DFT results

We ran scalar-relativistic r2SCAN on an isolated pair of neutral Mn and Fe atoms (lowest electronic state found) and found that its highest occupied orbital energy (0.2 Å apart) is -5.42 eV, its highest occupied orbital energy (0.25 Å apart) is -4.40 eV, its highest occupied orbital energy (0.3 Å apart) is -4.34 eV, its highest occupied orbital energy (0.35 Å apart) is -3.68 eV, its highest occupied orbital energy (0.4 Å apart) is -4.83 eV and its highest occupied orbital energy (0.45 Å apart) is -4.86 eV.
When an isolated pair of neutral Rh and Cd atoms (lowest electronic state found) is calculated with scalar-relativistic r2SCAN, the highest occupied orbital energy (0.8 Å apart) is -5.83 eV, the highest occupied orbital energy (0.9 Å apart) is -5.94 eV, the highest occupied orbital energy (1 Å apart) is -5.60 eV, the highest occupied orbital energy (1.1 Å apart) is -5.30 eV, the highest occupied orbital energy (1.2 Å apart) is -4.68 eV and the highest occupied orbital energy (1.3 Å apart) is -4.32 eV.
When an isolated neutral Os–Au atom pair (lowest electronic state found) is calculated with scalar-relativistic r2SCAN, the highest occupied orbital energy (1.6 Å apart) is -4.23 eV, the highest occupied orbital energy (1.8 Å apart) is -4.28 eV, the highest occupied orbital energy (2 Å apart) is -4.54 eV, the highest occupied orbital energy (2.2 Å apart) is -4.91 eV and the highest occupied orbital energy (2.4 Å apart) is -5.15 eV.
When an isolated pair of neutral Rb and Y atoms (lowest electronic state found) is calculated with scalar-relativistic r2SCAN, the highest occupied orbital energy (2.2 Å apart) is -2.64 eV, the highest occupied orbital energy (2.4 Å apart) is -2.74 eV, the highest occupied orbital energy (2.6 Å apart) is -2.74 eV, the highest occupied orbital energy (2.8 Å apart) is -2.64 eV, the highest occupied orbital energy (3 Å apart) is -2.51 eV and the highest occupied orbital energy (3.25 Å apart) is -2.34 eV.
When an isolated neutral He–Pb atom pair (lowest electronic state found) is calculated with scalar-relativistic r2SCAN, the highest occupied orbital energy (2.4 Å apart) is -4.18 eV and the highest occupied orbital energy (2.6 Å apart) is -4.19 eV.
When an isolated pair of neutral Tc and Cd atoms (lowest electronic state found) is calculated with scalar-relativistic r2SCAN, the highest occupied orbital energy (0.8 Å apart) is -4.23 eV, the highest occupied orbital energy (0.9 Å apart) is -4.38 eV, the highest occupied orbital energy (1 Å apart) is -4.55 eV, the highest occupied orbital energy (1.1 Å apart) is -4.61 eV, the highest occupied orbital energy (1.2 Å apart) is -4.44 eV and the highest occupied orbital energy (1.3 Å apart) is -4.23 eV.
We ran scalar-relativistic r2SCAN on an isolated neutral Sn–Sb atom pair (lowest electronic state found) and found that its highest occupied orbital energy (0.8 Å apart) is -2.94 eV, its highest occupied orbital energy (0.9 Å apart) is -2.03 eV, its highest occupied orbital energy (1 Å apart) is -2.27 eV, its highest occupied orbital energy (1.1 Å apart) is -2.77 eV, its highest occupied orbital energy (1.2 Å apart) is -3.30 eV and its highest occupied orbital energy (1.3 Å apart) is -3.77 eV.
We ran scalar-relativistic r2SCAN on an isolated neutral Al–I atom pair (lowest electronic state found) and found that its highest occupied orbital energy (1.2 Å apart) is -3.41 eV, its highest occupied orbital energy (1.3 Å apart) is -3.66 eV, its highest occupied orbital energy (1.4 Å apart) is -3.90 eV, its highest occupied orbital energy (1.5 Å apart) is -4.13 eV, its highest occupied orbital energy (1.6 Å apart) is -4.33 eV and its highest occupied orbital energy (1.8 Å apart) is -4.68 eV.
We ran scalar-relativistic r2SCAN on an isolated neutral N–Xe atom pair (lowest electronic state found) and found that its highest occupied orbital energy (1.8 Å apart) is -4.63 eV, its highest occupied orbital energy (2 Å apart) is -4.67 eV, its highest occupied orbital energy (2.2 Å apart) is -5.30 eV, its highest occupied orbital energy (2.4 Å apart) is -6.18 eV, its highest occupied orbital energy (2.6 Å apart) is -6.89 eV and its highest occupied orbital energy (2.8 Å apart) is -7.41 eV.
When a neutral gas-phase Ta atom (lowest spin-unrestricted state found) is calculated with scalar-relativistic r2SCAN, the highest occupied orbital energy is -4.72 eV.
We ran scalar-relativistic r2SCAN on an isolated pair of neutral Cr and Au atoms (lowest electronic state found) and found that its highest occupied orbital energy (0.3 Å apart) is -4.99 eV, its highest occupied orbital energy (0.35 Å apart) is -5.68 eV, its highest occupied orbital energy (0.4 Å apart) is -3.93 eV, its highest occupied orbital energy (0.45 Å apart) is -4.03 eV, its highest occupied orbital energy (0.5 Å apart) is -3.86 eV and its highest occupied orbital energy (0.6 Å apart) is -4.10 eV.
We ran scalar-relativistic r2SCAN on an isolated pair of neutral Cr and Nb atoms (lowest electronic state found) and found that its highest occupied orbital energy (0.6 Å apart) is -2.58 eV, its highest occupied orbital energy (0.7 Å apart) is -2.92 eV, its highest occupied orbital energy (0.8 Å apart) is -3.14 eV, its highest occupied orbital energy (0.9 Å apart) is -3.04 eV, its highest occupied orbital energy (1 Å apart) is -2.99 eV and its highest occupied orbital energy (1.1 Å apart) is -3.00 eV.
When an isolated neutral Sr–Tl atom pair (lowest electronic state found) is calculated with scalar-relativistic r2SCAN, the highest occupied orbital energy (0.8 Å apart) is -3.14 eV, the highest occupied orbital energy (0.9 Å apart) is -3.05 eV, the highest occupied orbital energy (1 Å apart) is -3.04 eV, the highest occupied orbital energy (1.1 Å apart) is -3.02 eV, the highest occupied orbital energy (1.2 Å apart) is -2.97 eV and the highest occupied orbital energy (1.3 Å apart) is -2.88 eV.
We ran scalar-relativistic r2SCAN on an isolated neutral Li–Co atom pair (lowest electronic state found) and found that its highest occupied orbital energy (0.07 Å apart) is -5.59 eV, its highest occupied orbital energy (0.1 Å apart) is -5.54 eV, its highest occupied orbital energy (0.125 Å apart) is -5.55 eV, its highest occupied orbital energy (0.15 Å apart) is -5.57 eV, its highest occupied orbital energy (0.2 Å apart) is -5.61 eV and its highest occupied orbital energy (0.25 Å apart) is -5.68 eV.
We ran scalar-relativistic r2SCAN on an isolated neutral As–Te atom pair (lowest electronic state found) and found that its highest occupied orbital energy (0.8 Å apart) is -2.44 eV, its highest occupied orbital energy (0.9 Å apart) is -2.43 eV, its highest occupied orbital energy (1 Å apart) is -2.51 eV, its highest occupied orbital energy (1.1 Å apart) is -2.62 eV, its highest occupied orbital energy (1.2 Å apart) is -2.75 eV and its highest occupied orbital energy (1.3 Å apart) is -2.88 eV.
When an isolated neutral Cl–Rb atom pair (lowest electronic state found) is calculated with scalar-relativistic r2SCAN, the highest occupied orbital energy (1.8 Å apart) is -3.53 eV, the highest occupied orbital energy (2 Å apart) is -4.52 eV and the highest occupied orbital energy (2.2 Å apart) is -5.08 eV.